DFT results

* corundum-type Ti2O3 (R-3c), Fe substituting for Ti, 1 in 16: HSE06 total spin magnetic moment of the cell 4 Bohr magnetons, largest local magnetic moment (spin contribution) 3.701 Bohr magnetons
* wurtzite GaAs (P63mc, hexagonal), Sb(Ga), 1 of 18 replaced: r2SCAN+D3(BJ) (remark: doubtful) total spin magnetic moment of the cell 0.250 Bohr magnetons, largest local magnetic moment (spin contribution) 0.028 Bohr magnetons
* zinc gallium aluminum nitride (Zn3GaAlN4) (Cc, monoclinic), neutral V(N) (site 1 of 4), periodic cell with 36 atoms: r2SCAN+rVV10 total spin magnetic moment of the cell 1 Bohr magnetons, largest local magnetic moment (spin contribution) 0.043 Bohr magnetons
* Bi2O2ClBr (P4mm), Hf substituting for Bi (site 2 of 2), 1 in 8: AM05 (remark: doubtful) total spin magnetic moment of the cell 0.333 Bohr magnetons, largest local magnetic moment (spin contribution) 0.015 Bohr magnetons
* ordered MgSe0.5Te0.5 (Cm, monoclinic), As(Se) (site 2 of 2), 1 of 12 replaced: LDA total spin magnetic moment of the cell 1 Bohr magnetons, largest local magnetic moment (spin contribution) 0.529 Bohr magnetons
* ordered Cd4.5Zn6.5AlO12 (P3, trigonal), two solute atoms far from each other: r2SCAN (remark: doubtful: the moment doesn't fit the electron count, so bands are partly filled on this k-mesh) total spin magnetic moment of the cell 0.669 Bohr magnetons, largest local magnetic moment (spin contribution) 0.034 Bohr magnetons
* potassium copper selenide (KCuSe) (P63/mmc, hexagonal), neutral K(i), periodic cell with 24 atoms: PBEsol (remark: doubtful) total spin magnetic moment of the cell 0.086 Bohr magnetons, largest local magnetic moment (spin contribution) 0.004 Bohr magnetons
* KMgCuS2 (P-1), P substituting for S, 1 in 12: PBEsol (remark: doubtful: it relaxed to a cell whose proportions differ from the given one's by over 8%) total spin magnetic moment of the cell 1 Bohr magnetons, largest local magnetic moment (spin contribution) 0.206 Bohr magnetons
* Cu2FeSiSe4 (Fmm2, orthorhombic), Al(Si), 1 of 4 replaced: PBEsol (remark: doubtful) total spin magnetic moment of the cell 0.033 Bohr magnetons, largest local magnetic moment (spin contribution) 3.123 Bohr magnetons
* potassium manganese chloride (K4MnCl6) (Im-3m, cubic), neutral V(Cl), periodic cell with 44 atoms: r2SCAN total spin magnetic moment of the cell 19 Bohr magnetons, largest local magnetic moment (spin contribution) 4.573 Bohr magnetons
* ZnTe (P6422), Ni substituting for Zn, 1 in 12: PBEsol+SOC (remark: doubtful: the moment doesn't fit the electron count, so bands are partly filled on this k-mesh) total spin magnetic moment of the cell 1.091 Bohr magnetons, largest local magnetic moment (spin contribution) 0.700 Bohr magnetons, largest magnitude of the atomic orbital moment μ_L 0.111 Bohr magnetons
* AmOCl (P4/nmm), I substituting for Cl, 1 in 8: LDA+U total spin magnetic moment of the cell 48 Bohr magnetons, largest local magnetic moment (spin contribution) 5.349 Bohr magnetons
* rubidium scandium thallium iodide (RbScTl2I6) (R3, rhombohedral), Pb(Tl) (site 1 of 2), 1 of 6 replaced: r2SCAN (remark: doubtful) total spin magnetic moment of the cell 1 Bohr magnetons
* intermetallic Mo2RhCo5 (Amm2, orthorhombic), Nb(Mo) (site 1 of 2), 1 of 8 replaced: r2SCAN total spin magnetic moment of the cell 14.92 Bohr magnetons, largest local magnetic moment (spin contribution) 1.079 Bohr magnetons
* MnWN2 (P63/mmc), Sb substituting for W, 1 in 8: AM05 (remark: doubtful) total spin magnetic moment of the cell 18.59 Bohr magnetons
* lutetium molybdenum oxide (Lu2MoO6) (I-42m, tetragonal), Zr(Lu), 1 of 8 replaced: PBEsol (remark: doubtful: the moment doesn't fit the electron count, so bands are partly filled on this k-mesh) total spin magnetic moment of the cell 0.553 Bohr magnetons, largest local magnetic moment (spin contribution) 0.107 Bohr magnetons